Simulation summary

An ultrathin sheet of SnPb3O4 (space group Pmm2, No. 25) (1L) was studied in DFT-LDA (remark: doubtful), where its VBM depth below vacuum equals 5.1 eV.